According to r2SCAN ΔSCF on r2SCAN+rVV10 geometries, a C atom (in C4H10O3P; bonded to 2 H, C and P) of reacted BuPO3H2 (split into C4H10O3P (on Hf) and H (on O)) on amorphous HfO2 with 6.7 OH per nm² (coverage 0.42 per nm²) (remark: its lab check passed, but had no case like this; one small patch, and a learned potential made the glass; other products may be lower) has a C 1s BE (vs. E_vac of the adsorbate-free surface, one-point calibration to experiment) of 289.47 eV. At the r2SCAN ΔSCF on r2SCAN+rVV10 geometries level, a C atom (in C5CrO5; bonded to O and Cr; C-O 1.15 Å, C-Cr 1.89 Å; one of 4 alike) of the adsorbed product of the step Cr(CO)6 → Cr(CO)5* + CO on α-cristobalite SiO2(101) surface with 4.9 single silanol groups per nm² (coverage 0.61 per nm²) (remark: its lab check passed, but had no case like this; the product may have lower forms; less sure, as electrons probably drifted into a level that the hole pulls down) shows a C 1s BE (vs. E_vac of the adsorbate-free surface, one-point calibration to experiment) of 292.36 eV. At the PBEsol ΔSCF on r2SCAN+rVV10 geometries level, a C atom (in C6H15InN; bonded to 2 H, N and C) of the adsorbed product of the step O-H* + InMe2(dmp) → O-InMe(dmp)* + CH4 (dmp = 3-dimethylaminopropyl) on hydroxylated wurtzite ZnO(0001), with 5.6 bridging OH per nm² (coverage 0.92 per nm²) (remark: its lab check passed, but had no case like this; the slab has an unscreened polarization field; the slab's own field lowers the top's lines by roughly 0.2 eV against the substrate's; the product may have lower forms) shows a C 1s BE (vs. E_vac of the adsorbate-free surface, one-point calibration to experiment) of 289.36 eV. At the r2SCAN ΔSCF on r2SCAN+rVV10 geometries level, a C atom (in C8H20N2OTa; bonded to N and 3 C) of the adsorbed product of the step O-Ta(NtBu)(NEt2)2* + H2O → O-Ta(NtBu)(NEt2)(OH)* + HNEt2 (earlier: Ta(NtBu)(NEt2)3 binds at O-H and loses NEt2 as HNEt2) on amorphous Ta2O5 surface with OH at an areal density of 4.7 nm⁻² (coverage 0.79 per nm²) (remark: its lab check passed, but had no case like this; one small patch, and a learned potential made the glass; the surface is metastable, as it has a lower form; the product may have lower forms) shows a C 1s BE (vs. E_vac of the adsorbate-free surface, one-point calibration to experiment) of 290.37 eV. According to HSE06 ΔSCF on r2SCAN+rVV10 geometries, a C atom (bonded to 2 F and C) of intact adsorbed hexafluorobutadiene on hydroxylated m-ZrO2(-111) at a bridging OH coverage of 4.5 nm⁻² (coverage 0.75 per nm²) (remark: its lab check passed, but had no case like this) has a C 1s BE (vs. E_vac of the adsorbate-free surface, one-point calibration to experiment) of 294.39 eV. At the RPBE ΔSCF on r2SCAN+rVV10 geometries level, a C atom (bonded to H, 2 C and Ru; C-C 1.44 to 1.51 Å, C-Ru 2.15 Å; one of 2 alike) of intact adsorbed (benzene)(1,3-cyclohexadiene)ruthenium on bare W(110) (coverage 0.88 per nm²) (remark: its lab check passed, but had no case like this; partly dissociated, with a bond stretched by over 18%) shows a C 1s binding energy (referenced to the Fermi level, calibrated to one measured line) of 283.87 eV. According to PBEsol ΔSCF on r2SCAN+rVV10 geometries, a C atom (bonded to O and 2 C, and to Pt of the surface; C-O 1.36 Å, C-C 1.49 to 1.53 Å, C-surface Pt 2.11 Å) of intact adsorbed hexafluoroacetylacetone (enol) on bare Pt(111) slab (coverage 0.94 per nm²) (remark: its lab check passed, but had no case like this) has a C 1s binding energy (referenced to the Fermi level, calibrated to one measured line) of 285.64 eV. At the PBEsol ΔSCF on r2SCAN+rVV10 geometries level, a C atom (in C2H5; bonded to 2 H and C, and to Ti of the surface) of the adsorbed product of the step ZnEt2 → ZnEt* + Et* on bare (110) surface of rutile TiO2 (coverage 0.87 per nm²) (remark: its lab check passed, but had no case like this; the product may have lower forms) shows a C 1s BE (vs. E_vac of the adsorbate-free surface, one-point calibration to experiment) of 288.73 eV. According to r2SCAN ΔSCF on r2SCAN+rVV10 geometries, a C atom (in C8H18N2Ni; bonded to 3 H and C; C-C 1.52 Å; one of 4 alike) of the adsorbed product of the step Si-H* + Ni(iPr-amd)2 → Si-Ni(iPr-amd)* + HiPr-amd (iPr-amd = N,N'-diisopropylacetamidinato) on silicon (100) surface in the 2×1 reconstruction with one hydrogen atom bonded to each dimer atom (coverage 0.85 per nm²) (remark: its lab check passed, but had no case like this; the product may have lower forms) has a C 1s BE (vs. E_vac of the adsorbate-free surface, one-point calibration to experiment) of 289.54 eV. At the HSE06 ΔSCF on r2SCAN+rVV10 geometries level, a C atom (in a molecule with no bond to the surface; bonded to H, C and 2 Co) of intact adsorbed dicobalt hexacarbonyl tert-butylacetylene on β-Si3N4(0001) with 6.0 NH2 and 6.0 NH per nm² (coverage 0.67 per nm²) (remark: its lab check passed, but had no case like this; less sure, as electrons probably drifted into a level that the hole pulls down) shows a C 1s BE (vs. E_vac of the adsorbate-free surface, one-point calibration to experiment) of 289.01 eV. At the RPBE ΔSCF on r2SCAN+rVV10 geometries level, a C atom (in a molecule with no bond to the surface; bonded to N and 2 C; C-N 1.38 Å, C-C 1.40 to 1.41 Å) of intact adsorbed benzotriazole on H_fcc/Ru(0001) at θ_H = 1 (coverage 0.99 per nm²) (remark: its lab check passed, but had no case like this; a charge-transfer final state, so the main line may lie higher) shows a C 1s binding energy (referenced to the Fermi level, calibrated to one measured line) of 284.98 eV. At the PBEsol ΔSCF on r2SCAN+rVV10 geometries level, a C atom (bonded to 2 H, C and Al; one of 3 alike) of intact adsorbed AlEt3 on NH/TiN(111) (1 ML, bulk-continuation N sites) (coverage 1.08 per nm²) (remark: its lab check passed, but had no case like this; an idealized termination; the hole is probably overscreened in this small cell) shows a C 1s binding energy (referenced to the Fermi level, calibrated to one measured line) of 283.84 eV.